First-principles data

- orthorhombic HfS8Zr3 [C222]: DFT (PBE) computed bandgap energy 0.28 eV
- monoclinic BiGe2SbTe5 [Cm], (010) surface, 12.3 Å film: HSE06@PBE (remark: doubtful: differences from other cells or methods may come from unequal k-meshes, smearings or other settings) computed bandgap energy 1.20 eV